Simulation summary

CsSr2As in R-3m by r2SCAN+rVV10, harmonic -> lowest optical phonon at Γ (negative if imaginary) by r2SCAN 10 cm⁻¹, highest phonon at Γ without the LO shift by r2SCAN 150 cm⁻¹, lowest phonon among the waves that double the cell (negative if imaginary) by r2SCAN 5 cm⁻¹, most imaginary phonon (negative, or 0 if there is none) by r2SCAN 0 cm⁻¹, top of the phonon spectrum by r2SCAN 165 cm⁻¹, mean phonon frequency by r2SCAN 86 cm⁻¹
Y$_5$Bi$_2$O$_6$F$_9$ in #5 by DFT-r2SCAN -> density 6.29 g/cm³, energy above competing phases 19 meV/atom, cohesive energy 5.89 eV/atom
TaRe in #221 by DFT-r2SCAN -> density 18.84 g/cm³, cohesive energy 8.26 eV/atom, states at Fermi level 0.207 per eV per atom
TlYTe4 in I4/mcm by r2SCAN+rVV10 -> shear modulus 19 GPa, Young's modulus 49 GPa
In(TeO$_3$)F in #62 by r2SCAN+rVV10 -> net magnetic moment 0.00 μB per atom
In$_8$PbSb in #83 by DFT-r2SCAN -> volume 27.2 Å³ per atom
MnVO$_4$ in #12 by r2SCAN+U -> formation energy -2.19 eV per atom
Ta$_4$Nb$_2$C$_5$ in #166 by DFT-r2SCAN -> shear modulus 197 GPa, Young's modulus 486 GPa
Ba3Cr2MoO9 in P63/mmc by r2SCAN+U, Reuss's bound at 300 K -> Reuss bulk modulus at 300 K by r2SCAN+U 132.2 GPa
NaCl-type LaO by DFT-r2SCAN -> net magnetic moment 0.00 μB per atom
TiRu$_4$BeSi$_2$ in #141, (102) surface by DFT-r2SCAN -> work function 4.66 eV
TcAlGe in #129 by DFT-HSE06 -> calculated band gap 1.09 eV
CdZnAs4 in P21/c by DFT-r2SCAN -> volume 25.2 Å³ per atom
ScV2MoC3H in R3m, spin-orbit: if heavy by linear response in r2SCAN -> electron-phonon coupling λ 0.87
CuBe2BS4 in P-42m by DFT-r2SCAN -> density 3.20 g/cm³, energy above competing phases 68 meV/atom, cohesive energy 4.45 eV/atom
SrAg6Al4Ge2O12 in Cm by DFT-r2SCAN -> width of the clear window above the lowest plasmon 1.57 eV, width of the hyperbolic range of photon energy 1.83 eV, chroma C* 54, lightness L* 56, redness a* 44, yellowness b* 33
Pb2HfGeO6 in R3m by Meep, on r2SCAN with the gap of HSE06 -> efficiency of a flat lens's zone at 532 nm 54 %
geikielite (MgTiO$_3$) by r2SCAN+U -> density 3.89 g/cm³ [measured: density 3.85 g/cm³]
MgRu$_2$Ir$_3$ in #99 by phonons alone in r2SCAN, at 300 K -> mean free path of electrons at 300 K in r2SCAN 5.3 nm
Ti$_4$N$_5$ in #87, spin-orbit: if heavy by DFT-r2SCAN -> logarithmic mean energy of the phonons that couple 20.9 meV, London penetration depth without defects in r2SCAN, with any correction for spin-orbit coupling 79 nm, coherence length without defects in r2SCAN, with any correction for spin-orbit coupling 22 nm, spread of the superconducting gap over the Fermi surface in r2SCAN, with any correction for spin-orbit coupling 116 %, product of λ and the phonons' mean square energy in r2SCAN, with any correction for spin-orbit coupling 1194 meV²
Y$_3$InC$_2$ in #59 by DFT-r2SCAN -> net magnetic moment 0.00 μB per atom
YbGa2N2 in P63/mmc by DFT-r2SCAN -> formation energy -0.76 eV per atom
Zn2Mo3O8 in P63mc, temperature: 300 by Boltzmann equation in PET-MAD, on a structure that the potential relaxed and DFT didn't -> mean lattice thermal conductivity at 300 K by the Boltzmann equation in a learned potential 9.33 W/(m K), lattice thermal conductivity in its best direction at 300 K by the Boltzmann equation in a learned potential 10.87 W/(m K), lattice thermal conductivity in its worst direction at 300 K by the Boltzmann equation in a learned potential 6.24 W/(m K), ratio of the best direction's lattice thermal conductivity to the worst's at 300 K by the Boltzmann equation in a learned potential 1.74, mean lattice thermal conductivity with one isotope of each element at 300 K by the Boltzmann equation in a learned potential 9.55 W/(m K), mean width of the phonons, as a share of their frequency, at 300 K by the Boltzmann equation in a learned potential 1.43 %
CsNaSn$_2$Sb$_2$ in #166 by Boltzmann equation in r2SCAN+rVV10 -> share of the lattice thermal conductivity that is tunnelling between modes at 300 K by the Boltzmann equation in r2SCAN 7.52 %, ratio of the best direction's lattice thermal conductivity to the worst's at 300 K by the Boltzmann equation in r2SCAN 1.53, lattice thermal conductivity in its worst direction at 300 K by the Boltzmann equation in r2SCAN 0.77 W/(m K), mean width of the phonons, as a share of their frequency, at 300 K by the Boltzmann equation in r2SCAN 4.42 %, mean lattice thermal conductivity at 300 K by the Boltzmann equation in r2SCAN 1.04 W/(m K)
TaBO$_4$ in #141 by DFT-r2SCAN -> mean linear thermal expansion at 300 K in the full quasi-harmonic approximation by r2SCAN 3.1 10⁻⁶/K, share of the positive part of the expansion at 300 K that modes with a negative Grüneisen parameter cancel, by r2SCAN 2 %
YAu$_2$Sn in #225 by DFT-r2SCAN -> shear modulus 16 GPa, Young's modulus 46 GPa
Sn$_4$Te$_3$ in #166 by rev-vdW-DF2 -> net magnetic moment 0.00 μB per atom
PbZnF$_6$ in #148 by DFT-r2SCAN -> net magnetic moment 0.00 μB per atom
ScAsSe$_2$S in #62 by HSE06 with spin-orbit coupling where it matters, at 300 K -> density-of-states mass of the electrons in HSE06 0.84 mₑ
AgHg$_2$GaSe$_4$ in #121 by HSE06+D3 -> formation energy -0.40 eV per atom
Mg$_2$Zn$_2$N$_2$IBr in #61, (101) surface by r2SCAN+rVV10 -> surface energy 0.85 J/m²
β-AgI by DFT-r2SCAN -> bulk modulus 29 GPa [measured: bulk modulus 24 GPa (β)]